compound, space group, functional, remark, result
tetragonal Br2 Cs1 Cu1, P4/nmm, HSE06, -, cell volume per atom 32.8 A^3/atom
orthorhombic Ge1 Ni1 Si1, Pnma, LDA, doubtful: it includes the strain energy of another functional's geometry, formation energy -0.18 eV/atom